Simulation summary

* a-In–Ga–Zn–O with cation ratio In:Ga:Zn = 2:1:1, Zn atom (bonded to 4 O; 3.60 Å from the defect) at an O vacancy holding one H (charge +1; as H on metal; the missing O was bonded to 3 In and 1 Zn; nearest metals Zn at 1.9 Å, In at 2.2 Å, In at 2.4 Å, In at 2.6 Å and In at 3.5 Å): r²SCAN (remark: such values missed their lab check; a learned potential made the glass) ⁶⁷Zn C_Q 24.0 MHz, EFG tensor asymmetry 0.76